DFT results

In experiments on PbTe (Fm-3m), the bulk modulus is 41.1 GPa (303 K). GGA-PBE predicts that rock-salt PbTe has a bulk modulus of 40 GPa.